DFT results

corundum (Al2O3), ruthenium interstitial defect, charge 0, spin 1, about S6 symmetry, nucleus: O with 4 Al at 1.86 to 2.13 Å and 1 Ru at 2.22 Å, 2.22 Å from the atom with the most spin, mean of 6 alike | r2SCAN on HSE06 geometries (remark: the ground state is unsure; in a test radical the isotropic part was over 25% off the all-electron value) | a_iso(¹⁷O): -38.5 MHz | electron–nuclear dipolar coupling constant T for ¹⁷O (A∥ = A_iso + 2T): -5.90 MHz
tetragonal SrTiO3 (No. 140), rhodium substitutional on titanium, charge 0, spin 1/2, about C1 symmetry, nucleus: O with 1 Rh at 1.94 Å, 1 Ti at 2.01 Å and 2 Sr at 2.64 to 2.66 Å, 1.94 Å from the atom with the most spin | DD-PBE0 on HSE06 geometries (remark: some of the distortion may be the host's own) | a_iso(¹⁷O): -5.49 MHz | electron–nuclear dipolar coupling constant T for ¹⁷O (A∥ = A_iso + 2T): -15.4 MHz | nuclear quadrupole coupling constant of ¹⁷O: -5.36 MHz | spin density integrated over the atom's Voronoi cell: 0.093 electrons
monoclinic ZrO2 (P21/c), Ge on Zr's site next to Nb on Zr's site, charge -2, spin 1/2, about C1 symmetry, nucleus: O with 1 Ge at 1.98 Å, 1 Nb at 2.00 Å and 1 Zr at 2.05 Å, 2.0 Å from the atom with the most spin | PBEsol on HSE06 geometries | a_iso(¹⁷O): 2.28 MHz | electron–nuclear dipolar coupling constant T for ¹⁷O (A∥ = A_iso + 2T): -0.93 MHz | nuclear quadrupole coupling constant of ¹⁷O: 1.24 MHz | spin density integrated over the atom's Voronoi cell: 0.007 electrons
α-quartz SiO2 (No. 154), aluminum-sulfur pair (Al(Si)–S(O)), charge +2, spin 1/2, about C1 symmetry, nucleus: O with 2 Si at 1.59 to 1.64 Å, 3.9 Å from the atom with the most spin | r2SCAN on HSE06 geometries (remark: in a test radical the isotropic part was over 25% off the all-electron value) | a_iso(¹⁷O): -4.03 MHz | electron–nuclear dipolar coupling constant T for ¹⁷O (A∥ = A_iso + 2T): -0.84 MHz